DFT results

[DFT (PBEsol)] TlF3 (space group Pnma), (010) face, 10.6 Å thick: electron affinity = 7.76 eV
[hybrid DFT (HSE06)] BaHfSe3 (space group Cmcm), (010) face, 10.7 Å thick: electron affinity = 3.82 eV
[r2SCAN+D3(BJ)] Sr2SnO4 (space group Cmce), (110) face, 7.8 Å thick: electron affinity = 2.15 eV
[DFT (r2SCAN)] RbSrCl2Br (space group P4/mbm), (100) face, 7.6 Å thick: electron affinity = 1.70 eV
[DFT (r2SCAN)] Hf2Zr2TiSe10 (space group Cm), sheet, 2 layers: electron affinity = 5.34 eV
[WC] KTlCl2 (space group Fm-3m), (110) face, 10.6 Å thick: electron affinity = 1.98 eV
[r2SCAN+D3(BJ)] Sn2S3Te (space group C2/m), sheet, 1 layer: electron affinity = 5.30 eV
[DFT (PBEsol)] Cs4ZnAs2 (space group R-3m), (11-20) face, 15.4 Å thick: electron affinity = 1.93 eV
[DFT (PBEsol)] ordered GaAs0.4Sb0.6 (space group I-4m2), (100) face, 4.2 Å thick: electron affinity = 4.03 eV
[DFT (PBEsol)] K2CdSbH (space group P21/m), (010) surface, 9.6 Å film: electron affinity = 2.03 eV
[hybrid DFT (HSE06)] Pb2Sn2S3Se (space group P4mm), (110) face, 5.9 Å thick: electron affinity = 2.64 eV
[HISS] LiCaAs, (001) film, ~8 Å thick, outermost Ca replaced by Sr: electron affinity = 1.43 eV
[TASK] CsRbTe3 (space group Cmc21), (110) surface, 13.7 Å film: electron affinity = 2.42 eV
[DFT (r2SCAN)] PbClBr (space group Pnma), (110) face, 3.9 Å thick: electron affinity = 3.60 eV
[r2SCAN+D4] Ca2LuSbO6 (space group R-3), (11-20) face, 8.6 Å thick: electron affinity = 3.14 eV
[DFT (PBEsol)] Sn3S2Se4, sheet: electron affinity = 5.22 eV